Computed values

rev-vdW-DF2 run on (OH + H)/Si(100)-(2×1) with one pair on every dimer and all pairs oriented alike along the row, band of the bend of OH bonded to Si (one mode per cell) at the reacting site after the step O-H* + HfCl4 → O-HfCl3* + HCl, cell covering 1.2 square nanometres (remark: not checked against measurements; the product may have lower forms) finished: infrared intensity (per cell, field normal to the surface) = 15 km/mol
DFT (PBEsol) run on (101) surface of α-cristobalite SiO2 with 4.9 Q³ silanols/nm², band of the O-H stretch of OH bonded to Si (2 modes per cell) at the reacting site before the step O-H* + RuCp2 → O-Ru(C5H5)* + CpH, cell covering 1.6 square nanometres (remark: not checked against measurements; rough, from few k-points) finished: infrared intensity (per cell, summed over both in-plane directions) = 790 km/mol
DFT (PBEsol) run on β-Si3N4(0001) (NH2: 6.0 nm⁻², NH: 6.0 nm⁻²), band of the N-H stretch of hydrogen-bonded NH2 bonded to two Si (the lower in wavenumber of 2 such; one mode per cell) at the reacting site after the step N-H* + MoF6 → N-MoF5* + HF, cell covering 1.5 square nanometres (remark: not checked against measurements; the product may have lower forms) finished: infrared intensity (per cell, field normal to the surface) = 5.6 km/mol
DFT (PBEsol) run on OH-terminated monoclinic HfO2(001) (7.6 bridging OH nm⁻²), band of the skeletal bend at OH bonded to two Hf (mixed with the antisymmetric Hf-O stretch of OH bonded to two Hf; bend of OH bonded to two Hf; one mode per cell) at the reacting site before the step O-H* + HfCl4 → O-HfCl3* + HCl, cell covering 1.1 square nanometres (remark: not checked against measurements; less sure, as it couples to atoms that were held; rough, from few k-points) finished: infrared intensity (per cell, summed over both in-plane directions) = 330 km/mol
DFT (PBEsol) run on Ge(110) surface with all other sites capped by H, band of the Ge-H stretch of GeH bonded to three Ge (3 modes per cell) at the reacting site after the step Si2H6(g) → Si2H5* + H* (at two bonded surface atoms (bare Ge and bare Ge)), cell covering 1.4 square nanometres (remark: not checked against measurements; the product may have lower forms) finished: infrared intensity (per cell, field normal to the surface) = 35 km/mol
DFT (PBEsol) run on hydroxylated α-Al2O3(0001), with 15.3 bridging OH per nm², band of the bend of OH bonded to two Al (the 2nd highest in wavenumber of 3 such; 2 modes per cell) at the reacting site before the step O-H* + HfI4 → O-HfI3* + HI, 1.4 nm² cell (remark: not checked against measurements; less sure, as it couples to atoms that were held) finished: infrared intensity (per cell, field normal to the surface) = 5.1 km/mol
DFT (PBEsol) run on clean Si0.75Ge0.25(001)-2×1, band of the Si-H stretch of SiH bonded to Ge and two Si (one mode per cell) at the reacting site after the step SiH2Cl2(g) → SiHCl2* + H* (at the two atoms of one dimer (bare Si and bare Si)), cell covering 2.4 square nanometres (remark: not checked against measurements; the product may have lower forms) finished: infrared intensity (per cell, field normal to the surface) = 7.1 km/mol